Simulation summary

Q: What does HSE03 give for tetragonal Mn2SeTe [P-4m2] (lattice fixed to that of Zn2SeTe)?
A: The largest atomic spin magnetic moment is 4.502 μ_B.